Simulation summary

Mg2TiSiN4 (space group #6) by GGA-PBEsol => ΔE relative to the Pmn21 configuration 22.98 meV atom⁻¹
Li2SOH2 (space group #1), ordered P1 structure with 58% unlike-atom pairs by HSE => ΔE relative to the Pmn21 configuration 20.60 meV atom⁻¹
Mg2GaSbN4 (space group #26) by r²SCAN => ΔE relative to the Pmn21 configuration 58.51 meV atom⁻¹
SnSSe (space group #26) by MS0 (remark: doubtful: it includes the strain energy of another functional's geometry) => ΔE relative to the Pmn21 configuration 2.172 meV atom⁻¹
AgInS2 (space group Amm2) by GGA-PBEsol => ΔE relative to the Pmn21 configuration 14.05 meV atom⁻¹
copper zinc tin sulphide (space group #26) by r²SCAN => ΔE relative to the Pmn21 configuration 40.17 meV atom⁻¹
Pb3SnS4 (space group #123), P4/mmm-ordered by PBE0 (remark: doubtful: it includes the strain energy of another functional's geometry) => ΔE relative to the Pmn21 configuration 15.86 meV atom⁻¹